Calculated properties

Rb2Eu2Po2O (I4/mmm); r2SCAN+U, with Eu²⁺ and U = 5 eV; position of the lowest empty 4f level by r2SCAN+U: 10.5 eV; position of the highest filled 4f level by r2SCAN+U: 0.4 eV
Eu3(PO4)2 (R-3m); r2SCAN+U, with Eu²⁺ and U = 5 eV; position of the lowest empty 4f level by r2SCAN+U: 13.0 eV; position of the highest filled 4f level by r2SCAN+U: 2.7 eV
EuSiF6 (P-31c); r2SCAN+U, with Eu²⁺ and U = 5 eV; position of the lowest empty 4f level by r2SCAN+U: 15.1 eV; position of the highest filled 4f level by r2SCAN+U: 4.2 eV
Eu2Pd3AuGa4 (P-4m2); r2SCAN+U, with Eu²⁺ and U = 5 eV; position of the lowest empty 4f level by r2SCAN+U: 8.9 eV; position of the highest filled 4f level by r2SCAN+U: -1.7 eV
EuPd2Ga (Cmcm); r2SCAN+U, with Eu²⁺ and U = 5 eV; position of the lowest empty 4f level by r2SCAN+U: 8.9 eV; position of the highest filled 4f level by r2SCAN+U: -1.4 eV
EuMgHF3 (Cmc2_1); r2SCAN+U, with Eu²⁺ and U = 5 eV; position of the lowest empty 4f level by r2SCAN+U: 12.5 eV; position of the highest filled 4f level by r2SCAN+U: 1.9 eV
EuH2B2O3 (P31m); r2SCAN+U, with Eu²⁺ and U = 5 eV; position of the lowest empty 4f level by r2SCAN+U: 12.2 eV; position of the highest filled 4f level by r2SCAN+U: 1.4 eV
EuCO3 (Pnma); r2SCAN+U, with Eu²⁺ and U = 5 eV; position of the lowest empty 4f level by r2SCAN+U: 13.0 eV; position of the highest filled 4f level by r2SCAN+U: 2.3 eV